r²SCAN run on melt-quenched amorphous InGaZnO₄ (quench rate 270 K/ps), Ga atom (bonded to 5 O; 3.12 Å from the defect) at interstitial H (charge -1; as a hydroxyl; nearest metals In at 2.6 Å, In at 2.7 Å, Ga at 2.8 Å, In at 2.8 Å and In at 3.0 Å) (remark: such values missed their lab check; a learned potential made the glass; metals trap two of the electrons, and in HSE06 such forms are almost never as stable as charge +1; includes a lasting rearrangement of the glass) finished: ⁷¹Ga QCC (C_Q) = -17.1 MHz, quadrupole asymmetry parameter η = 0.22
HISS run on nitrogen-on-oxygen substitutional defect in Ga₂O₃ (amorphous), at an O site originally bonded to Ga at 1.83 Å, Ga at 1.90 Å, Ga at 1.93 Å (remark: a learned potential made the glass; not checked against measurements, and a related check on crystals missed; one site in one model) finished: ΔE_rxn of O vacancy filling (½N₂ reference, charge 0 → -1, EF = EC, negative when favored) = -1.49 eV, ΔE_rxn of O vacancy filling (½N₂ reference, charge +2 → -1, EF = EC, negative when favored) = -4.27 eV
r²SCAN run on layered hexagonal (held flat) ZnO with uncompensated vacancies on 2.08% of the O sites, stress-free, Zn48O47 cell (remark: the same calculation in HSE06 missed its lab check) finished: calculated electronic band gap (counting any defect levels) = 1.32 eV
r²SCAN run on Y-doped, O-deficient Pca2_1 HfO₂ with Y on 6.25% of cation sites and O vacancies on 1.56% (charge-compensating) plus 3.12% (uncompensated) of the O sites, stress-free, one quasi-random Hf30Y2O61 cell, uniform polarization reversal through the tetragonal structure (remark: not checked against measurements; an electronic state is unsure) finished: activation barrier for ferroelectric switching = 76.2 meV per formula unit, reaction energy of polarization switching, E_final − E_initial, without dopant rearrangement = 28.0 meV per formula unit
r²SCAN run on rutile tin dioxide (space group P4₂/mnm), tin vacancy defect paired with tin-site tantalum (VSn–TaSn), charge -3 finished: O Bader charge (mean of 2 atoms, 1.4 Å from defect centre) = -1.14 e, O Bader charge averaged over 2 atoms of the type with the lower signed value among 2 types 2.6 Å from the defect center = -1.29 e, mean Bader charge on the 2 O atoms in the higher-valued of 2 groups at 2.6 Å from the defect centre = -1.18 e, O Bader charge averaged over 2 atoms of the type with the lower signed value among 2 types 3.5 Å from the defect center = -1.30 e, mean Bader charge on the 2 O atoms in the higher-valued of 2 groups at 3.5 Å from the defect centre = -1.24 e, Bader effective charge of an individual O atom at a distance of 4.0 Å from the defect center = -1.29 e
transition-state theory with Eckart tunneling on ωB97M-V//ωB97X-D3(BJ) run on gas-phase reaction CoCp(CO) + Si(NH2)4 → CoH(NHSi(NH2)3)Cp(CO), second reactant: a molecular model of an amino group; surface modeled: silicon nitride (remark: not checked against measurements; needs a change of spin, so may be far slower) finished: log10(k∞/cm³ molecule⁻¹ s⁻¹) at 100 °C on the singlet surface = -29.3, log10(k∞/cm³ molecule⁻¹ s⁻¹) at 200 °C on the singlet surface = -26.5, log10(k∞/cm³ molecule⁻¹ s⁻¹) at 300 °C on the singlet surface = -24.6, log10(k∞/cm³ molecule⁻¹ s⁻¹) at 400 °C on the singlet surface = -23.3
transition-state theory on r2SCAN-D4//PBE0-D3(BJ) run on gas-phase reaction SnMe3(NHMe) → SnHMe3 + HN=CH2 (remark: not checked against measurements) finished: decadic logarithm of k∞ in s⁻¹ at a temperature of 200 °C = -13.6, decadic logarithm of k∞ in s⁻¹ at a temperature of 300 °C = -9.0, decadic logarithm of k∞ in s⁻¹ at a temperature of 400 °C = -5.7
HSE06//r2SCAN+rVV10 run on structurally rearranged NH₂- and NH-functionalized amorphous Si₃N₄ that has adsorbed 0.9 HF molecules per square nanometer, removal of one surface atom as NH3(g), 1.16 nm² cell (remark: not checked against measurements; a rebuilt layer, which a real surface needn't reach; an upper bound; one patch of a glass that a learned potential made) finished: removal energy of the most easily removed site found, with surface species providing any ligands = 3.11 eV
ωB97M-V//ωB97X-D3(BJ) run on gaseous ScCl3(OH2), name: aquatrichloroscandium (remark: not checked against measurements) finished: first vertical ionization energy = 11.11 eV, adiabatic ionization potential = 10.20 eV, EA_v = 0.40 eV, adiabatic electron affinity Eea = 1.09 eV, VDE (anion) = 1.84 eV
rev-vdW-DF2//r2SCAN+rVV10 run on bare Ru(0001), (cyclopentadienyl)tris(dimethylamido)hafnium adsorbed on a full inhibitor layer of ethanethiol (bound by EtSH → C2H5S* + ½ H2; 6.3 per nm²), less one molecule per cell,, 1.57 nm² cell (remark: not checked against measurements) finished: non-dissociative adsorption energy (negative if bound) = -0.59 eV
scalar-relativistic r2SCAN run on Pd + La system (two neutral atoms in free space), lowest electronic state found, the interaction energy over the bare nuclei's repulsion (remark: not checked against measurements) finished: screening function χ at an internuclear separation of 0.8 Å = 0.0145, screening function χ at an internuclear separation of 0.9 Å = 0.0102, screening function χ at an internuclear separation of 1 Å = 0.00691
LC-ωPBE-D3(BJ)/SMD//B3LYP-D4 with no outer waters and a literature proton hydration energy run on acid dissociation [Fe(C₅H₇O₂)(H₂O)₄]²⁺ ⇌ [Fe(C₅H₇O₂)(OH)(H₂O)₃]⁺ + H⁺ in water, ligand, in any protonation state: acetylacetonate (remark: the same calculation in ωB97M-V/SMD missed its lab check; the method's mean absolute error on like measurements is 4.1 log units) finished: pK_a at 25 °C = 0.3
HSE06 on r2SCAN geometries run on amorphous ternary oxide containing indium and zinc in a mole ratio of 1 to 1, In atom (bonded to 5 O; 3.25 Å from the defect) at interstitial H (charge -1; as a hydroxyl; nearest metals Zn at 2.4 Å, Zn at 2.6 Å, Zn at 2.7 Å, Zn at 2.7 Å and Zn at 2.9 Å) (remark: such values missed their lab check, which had only other elements; a learned potential made the glass; it may ionize in a larger cell; metals trap two of the electrons, and in HSE06 such forms are almost never as stable as charge +1; includes a lasting rearrangement of the glass) finished: indium-115 quadrupolar coupling C_Q = -210 MHz
LAK ΔSCF on r2SCAN geometries run on amorphous ternary oxide containing indium and gallium in a mole ratio of 3 to 1, O atom (neighbours In at 2.11 Å (which has 6 O), In at 2.17 Å (6 O), In at 2.17 Å (6 O)), defect-free, quenched sample 4 (remark: not checked against measurements; a learned potential made the glass) finished: O 1s core-level shift (CLS) from the mean O binding energy in the pristine film = -0.46 eV
RPBE-D3//r2SCAN+rVV10 run on pyridine adsorbed on bare anatase TiO2(101), coverage 0.86 per nm², intact finished: adsorption energy, negative when adsorption is favourable = -1.14 eV
r2SCAN+rVV10 run on Sr and Hf co-doped wurtzite GaN (4.17% and 4.17% of cation sites, respectively), stress-free, one quasi-random Ga44Sr2Hf2N48 cell, single domain (remark: this method missed its lab check) finished: piezoelectric charge constant d33 = 4.0 pm/V, piezoelectric charge constant d31 = -1.9 pm/V, piezoelectric charge constant d15 = -3.8 pm/V, effective d33,f of a film clamped by its substrate, along c = 2.85 pm/V